According to PBEsol, MoTiN (space group #109) (+2% uniaxial strain along [110], other dimensions held) has a calculated Eg of 0.00 eV.